First-principles data

According to HSE06 ΔSCF on r2SCAN+rVV10 geometries, a surface Mg atom (bonded to 5 O; 2.2 Å below the adsorbate-free surface's top heavy atom) beside intact adsorbed ZrCp(NMe2)3 on MgO(100) (clean surface) (coverage 0.71 per nm²) (remark: its lab check passed, but had no case like this; its calibration, in a metal, may not carry over; a bond of the surface opens) has a Mg 2p3/2 binding energy (referenced to the vacuum level of the adsorbate-free surface, calibrated to one measured line) of 53.45 eV.